First-principles data

Compound	Symmetry	System	Method	Remark	Result
TiF₄(g) + 2 Si₂Cl₆(g) + 6 H₂(g) → TiSi₂(s) + 2 SiF₂(g) + 12 HCl(g)	-	-	RPBE//rev-vdW-DF2	this method missed its lab check, putting depositions too far uphill	electronic reaction energy ΔEr 10.37 eV; Gibbs reaction energy at 200 °C, all gases at 1 bar each 6.49 eV; Gibbs reaction energy at 300 °C, all gases at 1 bar each 5.71 eV; Gibbs reaction energy at 400 °C, all gases at 1 bar each 4.94 eV
N₂O* → NO* + N* on acac-precovered Rh(111) (1.9 acac/nm²)	-	1.57 nm² cell, acac: acetylacetonate	RPBE//rev-vdW-DF2	not checked against measurements	surface reaction energy ΔE, each adsorbate in its own cell -1.81 eV
Ni6 cluster on Ir(111)	-	unreacted with the surface	RPBE	the same calculation in r2SCAN+rVV10 missed its lab check; the program warned about an electronic state	heaped or upright minus flat-lying energy difference 0.80 eV
(2×1)-reconstructed Ge(100) surface with each dimer atom capped by a single H	-	etch step (*Ge)2(*GeH)GeBr + HCl(g) → (*Ge)2GeBrCl + *GeH2 (HCl breaking the Ge-Ge dimer bond), computational cell spanning 1.28 nm² in the surface plane	HSE06-D3(BJ)//r2SCAN+rVV10	its k-points omit Γ, so the gap may be too wide	calculated initial thin-slab band gap including surface states 1.75 eV; HOMO level of the slab before the etch step (E_vac = 0) -5.41 eV; pre-reaction lowest unoccupied energy level of the slab with respect to vacuum -3.66 eV; calculated Eg of the thin slab at the TS, surface states included 1.52 eV; calculated thin-slab band gap including surface states with the products adsorbed 1.81 eV
Si0.5Ge0.5(100)-(2×1), with one Cl on each dimer atom	-	etch step (*Si)2(*SiCl)GeCl + HCl(g) → (*Si)(*SiCl)GeCl2 + *SiH (HCl breaking the Ge-Si back bond), at the Ge that starts bonded to Cl at 2.16, Si at 2.40, Si at 2.41 and Si at 2.46 Å, whose 2.41 Å bond breaks, 1.22 nm² cell	transition-state theory on HSE06-D3(BJ)//r2SCAN+rVV10	r2SCAN+rVV10 missed its lab check on barriers; a lower path may exist; one random arrangement of the alloy	base-10 logarithm of the reaction rate in s⁻¹ per unoccupied site, starting from the gaseous reactant at 1 Torr and 25 °C -27.8; base-10 logarithm of the reaction rate in s⁻¹ per unoccupied site, starting from the gaseous reactant at 1 Torr and 250 °C -14.6; base-10 logarithm of the reaction rate in s⁻¹ per unoccupied site, starting from the gaseous reactant at 1 Torr and 600 °C -7.4; log10 of the rate constant in s⁻¹ for reaction from the adsorbed state at 25 °C -21.6; log10 of the rate constant in s⁻¹ for reaction from the adsorbed state at 250 °C -7.5
unmodified cobalt (0001)	-	ordered monolayer of the carboxylic acid C12H22O2 (R-COOH → RCOO* + ½ H2, R = undec-10-enyl), packing density 5.44 molecules/nm², 2 per supercell	r2SCAN+rVV10 on rev-vdW-DF2 geometries	not checked against measurements	SAM formation energy per molecule vs the unfunctionalized surface and gas-phase precursor (negative if exothermic) -1.91 eV; WF of the uncoated surface 5.12 eV
4H-SiC	P63mc	O on C's site next to S on C's site, 4H polytype, charge 0, on the C site with 4 Si at 1.89 Å and the C site with 4 Si at 1.88 to 1.90 Å, atom: S with 4 Si at 2.12 to 2.58 Å and 1 O at 2.44 Å, part of the defect	HSE06 ΔSCF on r2SCAN geometries	such values missed their lab check, which had only other elements	S 2p XPS chemical shift vs. S on the C site (q = +2) -1.64 eV
ordered Ga₀.₅Al₀.₅Sb	P-4m2	substitutional molybdenum on the gallium site (Mo_Ga), chemically ordered alloy	DFT-HSE06	-	photoluminescence linewidth at 300 K for recombination of a conduction-band electron with the defect in charge state +1 0.21 eV
amorphous In-Ga-O with In:Ga = 1:2	-	In atom (bonded to 5 O; 3.99 Å from the defect) at an O vacancy (charge +2; the missing O was bonded to 2 Ga; nearest metals Ga at 1.9 Å, Ga at 2.7 Å, Ga at 2.8 Å, In at 2.8 Å and Ga at 3.1 Å)	LAK on r2SCAN geometries	such values missed their lab check, which had only other elements; a learned potential made the glass	¹¹⁵In nuclear quadrupole coupling constant (C_Q) -233 MHz
P_In point defect close to the Al₂O₃/InP(001) interface, In-terminated on the InP side	-	interface 1 (Al₂O₃ on the upper cation-terminated (001) face of InP), 0.4 Å into InP, bonded to 3 O + 2 P	DFT-HSE06	one site in one model; includes a wider rearrangement of the stack; a charge may be bound only by the small cell; this method missed its lab check	effective electron correlation energy, U_eff, of the defect in charge state +1 -1.18 eV
rhodium aluminide	Pm-3m	Ni randomly substituted for Rh, c = 11.8/100 per lattice site, or 24% relative to Rh sites only	DFT-PBEsol	-	N(EF) 0.44 states/(eV atom)
hydroxyl-terminated α-Al₂O₃(0001) at a bridging OH coverage of 15.3 nm⁻²	-	C atom (in a molecule with no bond to the surface; bonded to 2 H and 2 C; one of 4 alike) of intact adsorbed HexSH, adsorbate coverage of 0.73 per nm²	PBEsol ΔSCF on r2SCAN+rVV10 geometries	its lab check passed, but had no case like this	C 1s core-level binding energy (CLBE, from the surface's pre-adsorption vacuum level, aligned to one measured peak) 289.72 eV
HfSiO4	I41/amd	La on Hf's site next to Y on Hf's site, charge 0, spin 1, about C1 symmetry, nucleus: O with 1 Si at 1.62 Å, 1 Hf at 2.15 Å and 1 Y at 2.60 Å, 6.67 Å from the atom with the most spin	PBEsol on HSE06 geometries	the defect's images may have set the spin's place	¹⁷O isotropic hyperfine coupling constant -6.99 MHz; anisotropic ¹⁷O hyperfine coupling constant b (A∥ = a + 2b) -24.8 MHz; ¹⁷O quadrupole coupling constant -4.68 MHz; integrated spin magnetization in the atom's Voronoi volume 0.314 electrons
reaction Mo(PhEt)2* → Mo(cyclo[C(CHCH3)CHCHCHCHCH])(PhEt)* + H* on Mo(110) precovered with 9.1 CO per nm²	-	1.75 nm² cell, PhEt: ethylbenzene	optB88-vdW//rev-vdW-DF2	the same calculation in rev-vdW-DF2 missed its lab check on clean surfaces' barriers; it binds differently on the clean surface	ΔΔE_TS (covered − clean, each vs. gas phase) 0.34 eV
OH-terminated α-cristobalite SiO₂(101) bearing 4.9 single Si–OH groups per square nanometer	-	N atom (in a molecule with no bond to the surface; bonded to 2 H and N; accepting an H bond from O) of intact adsorbed MeNHNH2, adsorbate coverage of 0.61 per nm²	r2SCAN+rVV10	-	shortest N–H bond length 1.01 Å; length of the longest nitrogen–hydrogen bond 1.02 Å; bond distance R(N–N) 1.43 Å; r(H···A) as hydrogen-bond acceptor from O–H 1.73 Å; height z (z = 0 at the top heavy atom of the adsorbate-free surface) 1.7 Å
gas-phase protolysis ScCp2Cl + HCOOH → Sc(HCOO)Cp2 + HCl	-	-	ωB97M-V//ωB97X-D3(BJ)	this method missed its lab check on transition metals' reaction enthalpies	molar reaction enthalpy ΔrH at T = 298 K -31.7 kJ mol⁻¹; ΔG_rxn (100 °C, 1 bar) -15.9 kJ mol⁻¹; ΔG_rxn (200 °C, 1 bar) -12.0 kJ mol⁻¹; ΔG_rxn (300 °C, 1 bar) -8.3 kJ mol⁻¹; ΔG_rxn (400 °C, 1 bar) -4.8 kJ mol⁻¹